When Iᵢ migration in Rh (space group Fm3̄m, #225) (path through substitutional I formed by Rh kick-out, highest saddle of the 3D percolating pathway, 12 Rh adjacent to I, host Rh in off-lattice positions) is calculated with r²SCAN, the closest I-Rh contact is 2.60 Å and the distance from I to the nearest ideal Rh lattice site (vacant) is 0.09 Å.